DFT results

Q: What does r²SCAN on HSE06 geometries give for Be on B's site next to Si on B's site in h-BN [P63/mmc] (at the measured lattice, charge -1, spin 1/2, about C1 symmetry) (remark: this charge is never the stable one)?
A: The total boron spin population is 0.12 electrons, the total beryllium spin population is 0.00 electrons, the total nitrogen spin population is 0.32 electrons and the total silicon spin population is 0.56 electrons.